Calculated properties

Compound	Symmetry	System	Theory	Result	lab value
Li₅Hf₃N₆	P31m	-	r2SCAN meta-GGA	volume 10.5 Å³/atom	-
ordered In₀.₂Ga₀.₈N	I-4	-	r2SCAN meta-GGA	volume 12.1 Å³/atom	-
LiSrAlF₆ (LiSAF)	-	-	r2SCAN meta-GGA	density 3.43 g/cm³; energy above competing phases -2 meV/atom; cohesive energy 5.23 eV/atom	density 3.45 g/cm³ (trigonal, 300 K)
Bi₂₃MoAs₈Te₂₄	Cm	-	r2SCAN+rVV10	largest atomic moment 2.06 μB; magnetisation 0.00 T; lead of parallel spins over the best other order -1 meV per magnetic atom	-
RbCa₃FeTa₃O₁₃	P2₁	(001) facet	the study of adsorption in HSE06 (starting from r2SCAN's structures)	adsorption energy of H2O by HSE06 -0.62 eV	-
CaBeF₄	I4₁/amd	-	r2SCAN meta-GGA	volume 12.0 Å³/atom	-
SrMnO₃	Pm-3m	-	r2SCAN meta-GGA	largest atomic moment 2.39 μB; magnetisation 0.00 T; lead of parallel spins over the best other order -101 meV per magnetic atom	ordered moment 2.6 μB (cubic perovskite, for Mn)
BaSnSeS	P2₁/c	(010) facet	r2SCAN+rVV10	surface energy 0.33 J/m2	-